Calculations on the (010) surface of Pt7Cu5 [C2/m] (8.1 Å film) with PBEsol yield a WF of 5.12 eV.
With HISS, we obtain for hexagonal UPt₃(0001) (d_slab = 5.0 Å) (remark: doubtful) a WF of 4.69 eV.
With r²SCAN, we obtain for PtNi₂B(001) [Cmcm, #63] (d_slab = 10.5 Å) a WF of 4.28 eV.
Calculations on TiAgAl₂(100) [I4̄m2, #119] (d_slab = 7.8 Å) with PBEsol yield a WF of 4.31 eV.
Calculations on the (10-10) surface of MnGe [P6/mmm] (7.2 Å film) with PBEsol yield a WF of 4.45 eV.
Calculations on Hf₃Rh₂PdGaAl₂(010) [Amm2, #38] (d_slab = 12.4 Å) with TASK yield a WF of 3.83 eV.
Calculations on a 2D slab of ZrReSe₄ [C2/m, #12] (1L nanosheet) with r2SCAN+rVV10 yield a WF of 5.50 eV.
With r²SCAN, we obtain for V₄Al₃(100) [I4/mmm, #139] (d_slab = 7.8 Å) a WF of 3.58 eV.
With r2SCAN+rVV10, we obtain for ZrCoNiZn(110) [F4̄3m, #216] (d_slab = 8.5 Å) a WF of 4.10 eV.
Calculations on Ga₈Sn(100) [I4/mmm, #139] (d_slab = 8.7 Å) with LDA yield a WF of 4.27 eV.
With HSE06, we obtain for a (010)-oriented film of La₃RuSn (thickness: approx. 7 Å, indexing: ordered cell, substitution: Lu for outermost La) a WF of 2.93 eV.
Calculations on NiCu(100) [Pnma, #62] (d_slab = 3.5 Å) with HSE06 (remark: doubtful) yield a WF of 4.55 eV.
With PBEsol, we obtain for Fe₅PtPd₃Ni(110) [P4mm, #99] (d_slab = 5.6 Å) a WF of 4.81 eV.
Calculations on AlB2-type chromium diboride(101̄1) (d_slab = 3.9 Å) with BLYP+SOC yield a WF of 4.81 eV. In the lab, CrB2 (P6/mmm) shows a work function of 3.36 eV.
With r²SCAN, we obtain for the (100) surface of orthorhombic CaVO3 [Pnma] (10.6 Å film) a WF of 4.07 eV.
With LDA, we obtain for SrMgZn₂(112̄0) [R3̄m, #166] (d_slab = 4.6 Å) a WF of 2.60 eV.
With HSE06, we obtain for Mg₄ZnGa(110) [P4/mmm, #123] (d_slab = 11.5 Å) a WF of 3.87 eV.
Calculations on Mg₂NbIr(110) [F4̄3m, #216] (d_slab = 18.0 Å) with r²SCAN yield a WF of 3.86 eV.
Calculations on the (110) surface of Ti3AlO [Cmcm] (5.8 Å film) with HSE06 yield a WF of 3.55 eV.
Calculations on CaNiCN(100) [P4/nmm, #129] (d_slab = 8.6 Å) with HSE06 yield a WF of 2.57 eV.
Calculations on the (010) surface of Ti4CuSi4 [C2/m] (5.4 Å film) with PBEsol yield a WF of 4.16 eV.
With HSE06, we obtain for CaMnFeGe₂(100) [I4̄m2, #119] (d_slab = 3.9 Å) (remark: doubtful) a WF of 3.84 eV.
With HSE06, we obtain for Sr₂YS₃(112̄0) [P3̄m1, #164] (d_slab = 8.1 Å) a WF of 1.99 eV.
Calculations on the (110) surface of Y5Te [P4/mmm] (5.4 Å film) with PBEsol yield a WF of 3.14 eV.
Calculations on a (010)-oriented film of Al₂Cu (thickness ≈ 8 Å, indexed as {110} in the underlying cubic cell, Co substituted for the outermost Cu) with rev-vdW-DF2 yield a WF of 4.27 eV.
Calculations on HfFe₄Ge₂(100) [P4₂/mnm, #136] (d_slab = 6.9 Å) with r2SCAN+rVV10 yield a WF of 4.60 eV.
Calculations on a (100)-oriented film of NbPt₃ (roughly 9 angstroms thick) with r²SCAN yield a WF of 5.03 eV.
Calculations on a (100) film of RuIn3 (about 7 Å thick, with Pb for the outermost In) with r²SCAN yield a WF of 4.14 eV.
Calculations on NbCo₂B₂(010) [Cmc2₁, #36] (d_slab = 19.0 Å) with vdW-DF3-opt1 yield a WF of 4.67 eV.
With MS-PBEl, we obtain for the (110) surface of VB [I41/amd] (6.3 Å film) a WF of 4.45 eV.
With HSE06, we obtain for YPd₃Au₄(100) [Immm, #71] (d_slab = 5.9 Å) a WF of 4.57 eV.
Calculations on the (11-20) surface of SrPtSb [P-6m2] (4.5 Å film) with PBEsol yield a WF of 3.80 eV.